Computed values

model native oxide of Mo: a-MoO3, 4.1 OH nm⁻², HfCl4 adsorbed on a full inhibitor layer of acetylacetone (enol) (bound by Hacac + OH* → C5H7O2* + H2O; 4.1 per nm²), 1.46 nm² cell | HSE06-D3(BJ)//r2SCAN+rVV10 (remark: not checked against measurements; one patch of a glass that a learned potential made; the inhibitor has turned some surface atoms into loose molecules, and may etch) | energy of molecular adsorption, with negative values meaning bound: -1.45 eV